DFT results

Crystal & System & Functional & Remark & Ga 1s binding energy shift in the initial-state approximation, relative to the Ga mean in the pristine film [eV] & Initial-state Ga 1s core-level shift (CLS) from the same atom's binding energy in the pristine structure [eV] \\
\hline
amorphous InGaZnO4 & Ga atom (bonded to 5 O; to 4 O without the defect; 2.53 Å from the defect) (the lower in shift of 2 such) at interstitial H (charge -1; as a hydroxyl; nearest metals Ga at 2.5 Å, Ga at 2.5 Å, Ga at 2.8 Å, Ga at 2.9 Å and In at 3.0 Å) & DFT-r2SCAN & not checked against measurements; a learned potential made the glass; metals trap two of the electrons, and in HSE06 such forms are almost never as stable as charge +1; includes a lasting rearrangement of the glass; without the cell's charged background, about 0.2 eV higher per unit of positive charge; with the core hole its sign may differ & 0.00 & -0.47 \\